Calculated properties

substitutional S on the Si sublattice with added H, close to the interface of SiO<sub>2</sub> on Si(001) (model 3), 3.7 Å into the Si from interface 1; HSE06 (remark: one site in one model; shallow levels aren't counted); stable defect charge state q from VBM to CBM of Si: 1 e
near-interfacial B_Si defect with H incorporated in Si<sub>4</sub>O<sub>5</sub>N<sub>2</sub>-on-Si(001), 7.7 Å into the Si from interface 1; r²SCAN (remark: one site in one model; shallow levels aren't counted); stable defect charge state q from VBM to CBM of Si: 0.00 e
a Si dangling bond (backed by two N and one O) with added H near the interface of Si2N2O on Si(001), 3.4 Å into the amorphous Si2N2O from interface 2; r²SCAN (remark: one site in one model; shallow levels aren't counted; a lower structure may be missing; a form with H as a separate proton is probably lower); stable defect charge state q from VBM to CBM of Si: 0.00 e
Si dangling bond (backed by three Si) with added F near the interface of HfO2/SiO2 on Si(001), 0.6 Å into the Si from interface 1, the upper (001) face of Si against SiO2; HISS (remark: one site in one model; shallow levels aren't counted; a lower structure may be missing); stable defect charge state q from VBM to CBM of Si: 0.00 e